DFT results

MS2 run on CoAg₂Al₅ (P3̄m1), uniaxial strain ε = +0.8% along [0001] finished: DOS within ~0.2 eV of E_F = 0.382 states/eV per atom, spin polarization P close to the Fermi level = -15.92 %, highest spin moment of any atom = 1.127 μB
rSCAN run on Au₂In₃Bi (R3m) (remark: doubtful: it includes the strain energy of another functional's geometry) finished: E_f = -0.2 eV per atom
r2SCAN run on CSi₃O₈ (R3m) (remark: doubtful: it includes the strain energy of another functional's geometry) finished: E_f = -2.3 eV per atom
SevenNet-0 (machine-learned potential) run on ordered In₀.₇₅Ga₀.₂₅P (P3m1), uniaxial strain ε = +2% along [11̄00] finished: strain energy per atom = 2.383 meV/atom, uniaxial stress (+ tensile, − compressive) = 1.555 GPa
PBEsol run on CuGaF₄ (R3̄m) finished: ρ_calc = 5.354 g cm⁻³, avg. NN distance r_NN = 2.042 angstrom, lattice constant a = 3.658 angstrom, lattice parameter c = 16.80 angstrom, average distance from the Ga site to its 8 nearest neighbors = 2.090 angstrom
GW (G₀W₀@PBEsol) run on HfS2 (Pa-3) finished: theoretical band-gap energy = 1.1 eV; vs measured: HfS2 (C6): band gap = 1.96 eV (indirect)
GW (G₀W₀@PBE) run on HfZrN₂F₂ (P4̄m2), uniaxial strain ε = +2% along [110] finished: theoretical band-gap energy = 4.6 eV
MACE-MPA-0 (machine-learned potential) run on Li3Ag (Fm-3m), +1.6% biaxial strain in the (001) plane finished: volume = 17 Å3/atom